* amorphous indium gallium zinc oxide with an atomic ratio of In:Ga:Zn = 10:1:1, In atom (bonded to 6 O; 3.80 Å from the defect) at interstitial H (charge -1; as a hydroxyl; nearest metals In at 2.4 Å, In at 2.5 Å, In at 2.6 Å, In at 2.9 Å and In at 3.1 Å): HSE06 on r2SCAN geometries (remark: such values missed their lab check, which had only other elements; a learned potential made the glass; it may ionize in a larger cell; metals trap two of the electrons, and in HSE06 such forms are almost never as stable as charge +1) ¹¹⁵In nuclear quadrupole coupling constant (C_Q) -370 MHz
* amorphous indium gallium zinc oxide with an atomic ratio of In:Ga:Zn = 2:3:1, In atom (bonded to 6 O; 2.75 Å from the defect) at interstitial H (charge +1; as a hydroxyl; nearest metals In at 2.7 Å, In at 2.8 Å, In at 2.9 Å, In at 2.9 Å and In at 3.0 Å): LAK on r2SCAN geometries (remark: such values missed their lab check, which had only other elements; a learned potential made the glass; the sign means little, as η is near 1) ¹¹⁵In nuclear quadrupole coupling constant (C_Q) -283 MHz
* amorphous indium gallium zinc oxide with an atomic ratio of In:Ga:Zn = 5:1:3, In atom (bonded to 6 O at 2.04 to 2.30 Å), defect-free, melt-quenched sample 2: r2SCAN with semicore states (remark: such values missed their lab check, which had only other elements; a learned potential made the glass) ¹¹⁵In nuclear quadrupole coupling constant (C_Q) -218 MHz
* amorphous indium-gallium oxide (3:1 In:Ga), In atom (bonded to 5 O; to 6 O without the defect; 3.02 Å from the defect) at an O vacancy (charge 0; the missing O was bonded to 4 In; nearest metals In at 1.9 Å, In at 2.1 Å, In at 2.3 Å, In at 3.0 Å and Ga at 3.2 Å): HSE06 on r2SCAN geometries (remark: such values missed their lab check, which had only other elements; a learned potential made the glass; it may ionize in a larger cell) ¹¹⁵In nuclear quadrupole coupling constant (C_Q) -325 MHz
* amorphous-phase InGaZnO4, In atom (bonded to 6 O; 3.63 Å from the defect) at interstitial H (charge +1; as a hydroxyl; nearest metals In at 2.6 Å, In at 2.7 Å, Ga at 3.0 Å, Ga at 3.0 Å and Zn at 3.4 Å): LAK on r2SCAN geometries (remark: such values missed their lab check, which had only other elements; a learned potential made the glass) ¹¹⁵In nuclear quadrupole coupling constant (C_Q) -119 MHz
* amorphous indium gallium zinc oxide with an atomic ratio of In:Ga:Zn = 2:1:1, In atom (bonded to 4 O and 1 H; to 5 O without the defect; 2.31 Å from the defect) at an O vacancy holding one H (charge -1; as H on metal; the missing O was bonded to 2 In and 2 Zn; nearest metals Zn at 1.5 Å, Zn at 2.1 Å, In at 2.5 Å, In at 2.5 Å and In at 2.9 Å): LAK on r2SCAN geometries (remark: such values missed their lab check, which had only other elements; a learned potential made the glass; it may ionize in a larger cell; metals trap two of the electrons, and in HSE06 such forms are almost never as stable as charge +1; includes a lasting rearrangement of the glass) ¹¹⁵In nuclear quadrupole coupling constant (C_Q) -157 MHz
* amorphous indium-gallium oxide (2:1 In:Ga), In atom (bonded to 6 O; 3.76 Å from the defect) at an O vacancy holding one H (charge -1; as H on metal; the missing O was bonded to 3 In and 1 Ga; nearest metals In at 1.7 Å, Ga at 2.2 Å, In at 2.2 Å, Ga at 2.5 Å and Ga at 3.5 Å): HSE06 on r2SCAN geometries (remark: such values missed their lab check, which had only other elements; a learned potential made the glass; metals trap two of the electrons, and in HSE06 such forms are almost never as stable as charge +1) ¹¹⁵In nuclear quadrupole coupling constant (C_Q) 67 MHz
* amorphous-phase In2O3, In atom (bonded to 5 O at 2.06 to 2.17 Å), defect-free, melt-quenched sample 1: r2SCAN with semicore states (remark: such values missed their lab check, which had only other elements; a learned potential made the glass; the sign means little, as η is near 1) ¹¹⁵In nuclear quadrupole coupling constant (C_Q) 128 MHz
* amorphous indium gallium zinc oxide with an atomic ratio of In:Ga:Zn = 1:3:6, In atom (bonded to 5 O; 3.63 Å from the defect) at interstitial H (charge +1; as a hydroxyl; nearest metals Ga at 2.4 Å, Zn at 2.6 Å, Zn at 2.7 Å, Zn at 2.8 Å and Ga at 3.2 Å): LAK on r2SCAN geometries (remark: such values missed their lab check, which had only other elements; a learned potential made the glass) ¹¹⁵In nuclear quadrupole coupling constant (C_Q) 224 MHz
* amorphous In-Ga-Zn oxide (In:Ga:Zn = 4:1:1), In atom (bonded to 5 O and 1 H; to 6 O without the defect; 2.32 Å from the defect) at interstitial H (charge -1; as H on metal; nearest metals Zn at 1.7 Å, In at 2.3 Å, In at 2.4 Å, In at 2.5 Å and In at 3.0 Å): HSE06 on r2SCAN geometries (remark: such values missed their lab check, which had only other elements; a learned potential made the glass; usually not the lowest form at this charge; includes a lasting rearrangement of the glass) ¹¹⁵In nuclear quadrupole coupling constant (C_Q) 205 MHz
* amorphous indium-gallium oxide (1:1 In:Ga), In atom (bonded to 5 O and 1 H; to 6 O without the defect; 1.96 Å from the defect) at an O vacancy holding one H (charge +1; as H on metal; the missing O was bonded to 3 In and 1 Ga; nearest metals Ga at 1.9 Å, In at 2.2 Å, In at 2.5 Å, In at 2.8 Å and In at 3.2 Å): r2SCAN (remark: such values missed their lab check, which had only other elements; a learned potential made the glass) ¹¹⁵In nuclear quadrupole coupling constant (C_Q) -285 MHz, quadrupole asymmetry parameter η 0.34
* amorphous indium gallium zinc oxide with an atomic ratio of In:Ga:Zn = 1:1:2, In atom (bonded to 7 O at 2.12 to 2.52 Å), defect-free, melt-quenched sample 5: r2SCAN (remark: such values missed their lab check, which had only other elements; a learned potential made the glass) ¹¹⁵In nuclear quadrupole coupling constant (C_Q) -115 MHz, quadrupole asymmetry parameter η 0.67
* amorphous indium gallium zinc oxide with an atomic ratio of In:Ga:Zn = 1:2:1, In atom (with a share of the trapped electrons; neighbours O at 2.14, 2.21, 2.33 and 2.42 Å; nearest metal Zn at 2.57 Å; 2.78 Å from the defect) at interstitial H (charge -1; as a hydroxyl; nearest metals Ga at 2.5 Å, Ga at 2.6 Å, Zn at 2.6 Å, In at 2.8 Å and Ga at 2.8 Å): LAK on r2SCAN geometries (remark: such values missed their lab check, which had only other elements; a learned potential made the glass; it may ionize in a larger cell; metals trap two of the electrons, and in HSE06 such forms are almost never as stable as charge +1) ¹¹⁵In nuclear quadrupole coupling constant (C_Q) -350 MHz, quadrupole asymmetry parameter η 0.40
* amorphous In-Zn oxide (In:Zn = 5:1), In atom (bonded to 5 O and 1 H; to 5 O without the defect; 2.06 Å from the defect) at an O vacancy holding two H (charge 0; as two H on metals; the missing O was bonded to 3 In; nearest metals In at 2.0 Å, In at 2.1 Å, In at 2.3 Å, In at 2.8 Å and In at 3.3 Å): LAK on r2SCAN geometries (remark: such values missed their lab check, which had only other elements; a learned potential made the glass) ¹¹⁵In nuclear quadrupole coupling constant (C_Q) 65 MHz
* amorphous In-Ga-Zn oxide (In:Ga:Zn = 4:2:3), In atom (bonded to 5 O; 2.59 Å from the defect) at interstitial H (charge +1; as a hydroxyl; nearest metals Zn at 2.4 Å, In at 2.5 Å, Zn at 2.5 Å, In at 2.6 Å and In at 2.6 Å): LAK on r2SCAN geometries (remark: such values missed their lab check, which had only other elements; a learned potential made the glass; the sign means little, as η is near 1) ¹¹⁵In nuclear quadrupole coupling constant (C_Q) -196 MHz
* amorphous indium gallium zinc oxide with an atomic ratio of In:Ga:Zn = 3:1:2, In atom (bonded to 6 O; 2.60 Å from the defect) at interstitial H (charge +1; as a hydroxyl; nearest metals In at 2.6 Å, In at 2.6 Å, In at 2.7 Å, Ga at 2.8 Å and Ga at 2.9 Å): HSE06 on r2SCAN geometries (remark: such values missed their lab check, which had only other elements; a learned potential made the glass) ¹¹⁵In nuclear quadrupole coupling constant (C_Q) 224 MHz